Computed values

Calculations on tetragonal CsAgO(110) on hexagonal MoTe2(0001) with r2SCAN+rVV10 yield a work of separation of 0.312 J/m², a shortest distance across of 3.82 Å and an interface dipole of -1.18 eV.

With r2SCAN+rVV10, we obtain for cubic LaSn3(110) on cubic AlAs(110) (remark: this method failed a lab check: work of separation) a work of separation of 0.987 J/m².

With r2SCAN+rVV10, we obtain for Fm-3m SrF2(110) on P4mm BaTiO3(110) a work of separation of 0.907 J/m², a shortest distance across of 2.40 Å and an interface dipole of -1.43 eV.

With r2SCAN+rVV10, we obtain for cubic SnTe(110) on TiO2(110) [P42/mnm], coincidence cell 2 a work of separation of 0.572 J/m², a shortest distance across of 2.23 Å and an interface dipole of -0.295 eV.

Calculations on cubic ZrC(100) on A-type Nd2O3(0001) with r2SCAN+rVV10 (remark: this method failed a lab check: work of separation) yield a work of separation of 1.43 J/m².

Calculations on trigonal HfS2(0001) on rhombohedral RbPrSe2(10-14) with r2SCAN+rVV10 yield a work of separation of 0.321 J/m², a shortest distance across of 3.40 Å and an interface dipole of 0.576 eV.

Calculations on PuBr3-type DyCl3(001) on orthorhombic RuAs2(010) with r2SCAN+rVV10 yield a work of separation of 0.271 J/m², a shortest distance across of 2.69 Å and an interface dipole of 0.279 eV.

Calculations on Fm-3m Pb(100) on I41/a ZrGeO4(001) with r2SCAN+rVV10 (remark: this method failed a lab check: work of separation) yield a work of separation of 0.362 J/m².

With r2SCAN+rVV10, we obtain for α-BiNbO4(010) on tetragonal SnO2(101) a work of separation of 1.03 J/m², a shortest distance across of 2.19 Å and an interface dipole of -2.51 eV.

Calculations on Fm-3m SrO(100) on Pmc21 AlGaN2(010) [wurtzite (10-10)] with r2SCAN+rVV10 yield a work of separation of 1.03 J/m², a shortest distance across of 1.93 Å and an interface dipole of -2.20 eV.

With r2SCAN+rVV10, we obtain for P63/mmc Be(0001) on Fm-3m Cu(111) a work of separation of 3.52 J/m², a shortest distance across of 2.12 Å and a contact potential of 0.523 eV.

Calculations on antifluorite Ir2P(111) on hexagonal Mo2GaC(0001) with r2SCAN+rVV10 yield a work of separation of 4.47 J/m², a shortest distance across of 2.45 Å and a contact potential of 0.424 eV.